Simulation summary

[PET-OMat-S (machine-learned potential)] Sn3SiGe2C2 (Cmm2) (remark: doubtful: the cell and its end members may not have kept one structure): energy of mixing from Sn3SiGe4 and Sn3SiC4 in the P-43m structure = 223.0 meV/atom